Q: What does PBEsol on HSE06 geometries give for a carbon dopant on a nitrogen site neighboring a carbon dopant on a boron site in zincblende BN (charge +1, spin 1/2, about Cs symmetry, nucleus: B with 3 N at 1.55 to 1.59 Å and 1 C at 1.60 Å, 1.6 Å from the atom with the most spin, mean of 2 alike)?
A: The isotropic hyperfine parameter a for ¹¹B is -3.35 MHz, the ¹¹B anisotropic hyperfine constant b (A∥ = a + 2b) is 1.75 MHz, the e²qQ/h for ¹¹B is -1.07 MHz and the Voronoi spin population of the atom is 0.011 electrons.

Q: What does PBEsol on HSE06 geometries give for a scandium dopant on an aluminum site neighboring a boron dopant on an aluminum site in 2H-AlN (charge +1, spin 1/2, about Cs symmetry, nucleus: B with 3 N at 1.48 to 1.53 Å, part of the defect, 2.77 Å from the atom with the most spin)?
A: The isotropic hyperfine parameter a for ¹¹B is 1.33 MHz, the ¹¹B anisotropic hyperfine constant b (A∥ = a + 2b) is 0.62 MHz, the e²qQ/h for ¹¹B is 3.36 MHz and the Voronoi spin population of the atom is 0.003 electrons.